First-principles data

Formula  Symmetry  Functional  Result  measured
ScBaNaH$_6$  No. 174  r²SCAN+rVV10  density 3.14 g/cm3; cohesive energy per atom 2.90 eV per atom  -
CrHgO$_4$  No. 31  r²SCAN+rVV10  density 6.26 g/cm3; formation energy ΔE$_{cp}$ relative to the most competing phases 14 meV atom⁻¹; cohesive energy per atom 3.99 eV per atom  CrHgO4 (P21/c): density = 6.14 g/cm³
scheelite-type ScPO$_4$  -  r2SCAN  density 4.04 g/cm3; formation energy ΔE$_{cp}$ relative to the most competing phases 107 meV atom⁻¹; cohesive energy per atom 6.19 eV per atom  ScPO4 (tetragonal, I41/amd): density = 3.7 g/cm³
TaAlO$_4$  No. 65  r2SCAN  density 7.29 g/cm3; formation energy ΔE$_{cp}$ relative to the most competing phases 57 meV atom⁻¹; cohesive energy per atom 6.97 eV per atom  TaAlO4 (alumotantite, Pbcn): density = 7.47 g/cm³
Cu3Au-type Ir$_3$Ti  -  r2SCAN  density 18.16 g/cm3; cohesive energy per atom 7.30 eV per atom; Fermi-level density of states 0.67 per eV per atom  -
Mg2ZnIn  Fm-3m  r2SCAN  density 4.74 g/cm3; formation energy ΔE$_{cp}$ relative to the most competing phases 81 meV atom⁻¹; cohesive energy per atom 1.88 eV per atom; Fermi-level density of states 0.34 per eV per atom  -
TaScS$_4$  No. 3  r2SCAN  density 4.35 g/cm3  -
BiAlB$_2$O$_6$  No. 148  r2SCAN  density 5.76 g/cm3; formation energy ΔE$_{cp}$ relative to the most competing phases 3 meV atom⁻¹; cohesive energy per atom 6.01 eV per atom  -